DFT results

Calculations on rhombohedral cesium beryllium neptunium chloride CsBe2NpCl8 [R-3, No. 148] with r2SCAN+rVV10 yield a modulus of the Np atomic spin moment with SO coupling of 3.57 μ_B and a net spin moment with SOC of 3.88 μB per formula unit.
Calculations on SrPuN2 [R-3m] with DFT-r2SCAN yield a modulus of the Pu atomic spin moment with SO coupling of 3.59 μ_B, a modulus of the N atomic spin moment with SO coupling of 0.18 μ_B and a net spin moment with SOC of 3.85 μB per formula unit.
With r2SCAN+U, we obtain for triclinic actinium magnesium molybdenum oxide Ac2MgMoO6 [P-1, No. 2] a modulus of the Mo atomic spin moment with SO coupling of 1.08 μ_B.
With DFT-r2SCAN, we obtain for Ba3MgNp2O9 [P-3m1] a modulus of the Np atomic spin moment with SO coupling of 1.62 μ_B.
Calculations on BaGdCuTe2Se [Cmcm] with r2SCAN+rVV10 yield a modulus of the Gd atomic spin moment with SO coupling of 6.97 μ_B.
Calculations on monoclinic sodium lanthanum neptunium telluride Na3La2NpTe6 [C2/m, No. 12] with r2SCAN+rVV10 yield a modulus of the Np atomic spin moment with SO coupling of 3.70 μ_B.
With DFT-r2SCAN, we obtain for monoclinic lithium mercury plutonium oxide LiHgPuO5 [C2/c, No. 15] a modulus of the Pu atomic spin moment with SO coupling of 0.95 μ_B.
Calculations on Mn3NiIr4 [Pmmm] with DFT-r2SCAN yield a modulus of the Mn atomic spin moment with SO coupling of 3.36 μ_B, a modulus of the Ni atomic spin moment with SO coupling of 0.54 μ_B and a net spin moment with SOC of 3.70 μB per formula unit.